| Formula | Case | Method | Remark | Result |
|---|---|---|---|---|
| the aqueous cleavage of the Si-O bond of Si(OH)3-OAl(OH)3⁻ (a cluster model of a silicate of Al) by OH⁻ | 3 further explicit waters, etchant at 1 mol/L, associative path | PBE0-D3(BJ)/SMD//B3LYP-D4 | this method missed its lab check; continuum solvation is poor at so high a charge; the metal has fewer neighbors than in many solids, so may react far more easily than its film; the metal may hold too few waters; forms with a further bridge, which can be much lower, were left out | log10 of the per-bond transition state theory rate in s⁻¹ at 25 °C in 1 M etchant -0.4 |
| the aqueous cleavage of the Si-O bond of Si(CH3)3-OSiH3 (a cluster model of a low-k organosilicate) by H3PO4 with H3O⁺ | 3 further explicit waters, etchant at 1 mol/L, its parts already together, direct path with no adduct | LC-ωPBE-D3(BJ)/SMD//B3LYP-D4 | this method missed its lab check; the change with temperature is unreliable | log₁₀(k_TST/s⁻¹) per bond (80 °C, [preassociated etchant] = 1 M) -2.7; log₁₀(k_TST/s⁻¹) per bond (160 °C, [preassociated etchant] = 1 M) -1.6 |
| HF₂⁻-induced Si–C bond scission in Si(OH)₃–CH₃ (low-k OSG cluster model) in aqueous solution | no additional explicit waters, 1 M etchant, associative pathway | DLPNO-CCSD(T)/CBS//B3LYP-D4 plus ωB97M-V/SMD solvation | this method missed its lab check; the change with temperature is unreliable; B3LYP-D4 and ωB97M-V disagree, so the saddle may be misplaced; with so few waters the barrier may be far off | log10 of the per-bond transition state theory rate in s⁻¹ at 80 °C in 1 M etchant -8.8 |
| the aqueous cleavage of the W-N bond of WO2(OH)-NHWO2OH (a cluster model of the oxidised surface of a nitride of W) by OH⁻ | 3 further explicit waters, etchant at 1 mol/L, hydrolysis | PBE0-D3(BJ)/SMD//B3LYP-D4 | this method missed its lab check; the change with temperature is unreliable; the metal has fewer neighbors than in many solids, so may react far more easily than its film; the metal may hold too few waters; ωB97M-V's barriers on metals are below measured ones; forms with a further bridge, which can be much lower, were left out | log10 of the per-bond transition state theory rate in s⁻¹ at 80 °C in 1 M etchant 11.6 |